Computed values

Task: estimate the DFT-HSE06 result for the (100) surface of Co4Cu [I4/m] (8.2 Å film) (remark: doubtful: the cells may be in different spin or electronic states, so their differences needn't come from the stated change).
Answer: net spin moment 1.6 μ_B/atom